The etch step (*N)3SiF + HF(g) → (*N)2SiF2 + *NH (HF breaking the Si-N back bond, with a neighbouring group of the surface as the proton's relay) on NH$_{2}$/NH-terminated β-Si$_{3}$N$_{4}$(10$\bar{1}$0) (4.5 NH$_{2}$/nm², 4.5 NH/nm²) (1.32 nm² cell) was studied in HSE06-D3(BJ)//r2SCAN+rVV10 with a ωB97M-V cluster correction (remark: not checked against measurements), where its E$_{ads}$ = E(surface + reactant) − E(surface) − E(reactant) equals -0.84 eV and its reaction energy ΔE$_{r}$ (product relative to isolated reactants) equals -0.33 eV.

Pca2₁ Hf$_{0.25}$Zr$_{0.75}$O$_{2}$ with 3.12% Ba on cation sites, compensated by vacancies on 1.56% of O sites (stress-free, one quasi-random Zr24Hf7BaO63 cell) was studied in HSE06 (remark: not checked against measurements), where its tr(ε$_{∞}$)/3 equals 4.59.

Within LDA, rock salt AlN with Ga on 4.17% of the cation sites and Gd on 4.17% of the cation sites (stress-free, one quasi-random Al44Ga2Gd2N48 cell) (remark: the same calculation in r2SCAN+rVV10 missed its lab check) is found to have an energy relative to the wurtzite phase of 274.0 meV per formula unit.

Within transition-state theory on rev-vdW-DF2, Bi/H/Si(100)-(2×1) (single Bi adatom, one H per dimer atom) (remark: the same calculation in r2SCAN+rVV10 missed its lab check on barriers; the prefactor is assumed, and may be tenfold off) is found to have a hopping rate per path in the easiest direction at 25 °C of 9.4e-17 s⁻¹, a hopping rate per path in the easiest direction at 100 °C of 7.3e-11 s⁻¹, a hopping rate per path in the easiest direction at 250 °C of 0.00041 s⁻¹ and a hopping rate per path in the easiest direction at 400 °C of 2.4 s⁻¹.